First-principles data

Within DFT (r2SCAN), RuTa$_{2}$Zr (space group Immm) is found to have a resistivity times mean free path along worst axis of 21.5 ×10⁻¹⁶ Ω m².
Within DFT (r2SCAN), InZnSr$_{2}$ (space group P4/mmm) is found to have a resistivity times mean free path along worst axis of 20.6 ×10⁻¹⁶ Ω m².